dissociative attachment of a free electron to GeF<sub>2</sub>Cl (gas phase, products GeF<sub>2</sub>⁻ and Cl) by B2GP-PLYP-D3(BJ)//ωB97X-D3(BJ) (remark: not checked against measurements) => thermochemical threshold at 0 K 0.87 eV
electron-impact cracking of GaClBr<sub>2</sub> gas to GaBr<sub>2</sub>⁺ + Cl + 2e⁻ by PBE0-D3(BJ)//ωB97X-D3(BJ) (remark: not checked against measurements) => thermochemical threshold at 0 K 11.84 eV
gas-phase dissociative ionization e⁻ + TeMe(SH) → TeMe + SH⁺ + 2 e⁻ by CCSD(T)//ωB97X-D3(BJ) (remark: not checked against measurements) => thermochemical threshold at 0 K 12.51 eV
dissociative electron capture by gaseous ScHCl<sub>2</sub> to give ScHCl + Cl⁻ by B2GP-PLYP-D3(BJ)//ωB97X-D3(BJ) (remark: not checked against measurements) => thermochemical threshold at 0 K 1.75 eV
the gas-phase dissociative electron attachment e⁻ + BMe2(OMe) → BMe(OMe) + CH3⁻ by B2GP-PLYP-D3(BJ)//ωB97X-D3(BJ) (remark: not checked against measurements) => thermochemical threshold at 0 K 4.31 eV
electron-impact cracking of GeH<sub>2</sub>I<sub>2</sub> gas to GeHI<sub>2</sub>⁺ + H + 2e⁻ by ωB97M-V//ωB97X-D3(BJ) (remark: not checked against measurements) => thermochemical threshold at 0 K 10.83 eV
gas-phase dissociative ionization e⁻ + Hf(NMe2)2(OH)2 → Hf(NMe2)2(OH) + OH⁺ + 2 e⁻ by ωB97M-V//ωB97X-D3(BJ) (remark: not checked against measurements) => thermochemical threshold at 0 K 18.74 eV
electron-impact cracking of SiFCl<sub>2</sub> gas to SiFCl⁺ + Cl + 2e⁻ by ωB97M-V//ωB97X-D3(BJ) (remark: not checked against measurements) => thermochemical threshold at 0 K 12.73 eV